Calculations on vanadium monotelluride (Cmcm, no. 63) ((001) plane strained biaxially by +2%) with HSE12s yield a net spin moment of 0.00 μB per atom. With r2SCAN meta-GGA, we obtain for Fe$_2$PtAlC (P4/mmm, no. 123) (lattice parameters set to Fe$_2$NiAlC values) a net spin moment of 0.72 μB per atom. Calculations on MnAu$_2$Ga (Fm-3m, no. 225) with rSCAN yield a net spin moment of 1.05 μB per atom. With GGA-PBEsol, we obtain for In$_2$CoAu$_3$Sn$_3$ (P3m1, no. 156) (lattice parameters set to In$_2$AgAu$_3$Sn$_3$ values) a net spin moment of 0.20 μB per atom. With r2SCAN meta-GGA, we obtain for Sc$_4$RhCo$_2$Hg (R-3m, no. 166) a net spin moment of 0.26 μB per atom. With r2SCAN meta-GGA, we obtain for AgCu2F4 (P-42m) (at 1 GPa) a net spin moment of 0.14 μB per atom. With HISS, we obtain for FePd$_3$Ag (Cmcm, no. 63) a net spin moment of 0.80 μB per atom. Calculations on CoNiCl$_6$ (R3m, no. 160) with r2SCAN+rVV10 yield a net spin moment of 0.12 μB per atom. With r2SCAN-L, we obtain for Mo$_3$InO$_9$ (P6mm, no. 183) (uniaxial ε_[0001] = +3.6%, ε$_⊥$ = 0) a net spin moment of 0.08 μB per atom. Calculations on AgVI$_4$ (C2, no. 5) with r2SCAN meta-GGA yield a net spin moment of 0.00 μB per atom. Calculations on VGaF$_3$ (Pm-3m, no. 221) (+2% equibiaxial strain in (001), other strain components zero) with GGA-PBEsol yield a net spin moment of 0.00 μB per atom. Calculations on Cs$_2$NaSmCl$_6$ (Fm-3m, no. 225) (at 6 GPa) with r2SCAN meta-GGA yield a net spin moment of 0.50 μB per atom. With v2-sregTM, we obtain for ZrScFe$_7$ (Cm, no. 8) a net spin moment of 1.61 μB per atom. With WC, we obtain for CdMnO$_3$ (I4/mcm, no. 140) (lattice parameters set to CdTiO$_3$ values) a net spin moment of 0.60 μB per atom. With BEEF-vdW, we obtain for MnZn$_4$Sn (R3m, no. 160) a net spin moment of 0.00 μB per atom. With r2SCAN meta-GGA, we obtain for Mn$_2$CrGeS$_6$ (R3, no. 146) (under uniaxial strain of +1.5% in the [0001] direction) a net spin moment of 1.00 μB per atom. Calculations on Mn3GeTe4 (I-42m) with GGA-PBEsol (remark: not the ground state) yield a net spin moment of 1.71 μB per atom. With HSE06 hybrid DFT, we obtain for CoPd4Zn (P4/mmm) (at 12 GPa) a net spin moment of 0.48 μB per atom. Calculations on TiRuO3 (R-3m) with GGA-PBEsol yield a net spin moment of 0.04 μB per atom. With GGA-PBEsol, we obtain for NpGa$_2$ (Fd-3m, no. 227) a net spin moment of 1.39 μB per atom. Calculations on MoAu$_4$ (C2/m, no. 12) with WC yield a net spin moment of 0.00 μB per atom. Calculations on Fe4IrCoSi2 (P-4m2) with GGA-PBEsol yield a net spin moment of 1.18 μB per atom. With GGA-PBEsol, we obtain for Co$_3$Al$_3$Si (R-3m, no. 166) a net spin moment of 0.10 μB per atom. With GGA-PBEsol, we obtain for LaCoGe (P4/nmm, no. 129) ((001) plane strained biaxially by -1.5%) a net spin moment of 0.10 μB per atom. Calculations on ScBiFe$_2$O$_6$ (R3, no. 146) (moments aligned ferromagnetically) with GGA-PBEsol yield a net spin moment of 0.60 μB per atom. With vdW-DF, we obtain for Mn$_2$Pd$_2$Ni$_3$ (C2/m, no. 12) a net spin moment of 1.38 μB per atom. Calculations on FeCo2Pd5 (Cmmm) with HISS yield a net spin moment of 1.19 μB per atom. Calculations on Mn$_3$Pt$_2$Pd$_5$ (P4/mmm, no. 123) with r2SCAN meta-GGA yield a net spin moment of 1.42 μB per atom. With GGA-PBEsol, we obtain for vanadium monoselenide (P6$_3$/mmc, no. 194) ((10-10) plane strained biaxially by -1.2%) (remark: not the ground state) a net spin moment of 0.99 μB per atom. With r2SCAN meta-GGA, we obtain for CrCoCuIn (P4/nmm, no. 129) a net spin moment of 1.07 μB per atom. Calculations on ZrTa$_2$Fe$_3$ (P4/mmm, no. 123) with LDA (VWN) yield a net spin moment of 0.30 μB per atom. Calculations on Na$_2$CoNiO$_4$ (C2/m, no. 12) (sheared by +3.6% between the [100] and [010] axes) with DFT-LDA yield a net spin moment of 0.00 μB per atom.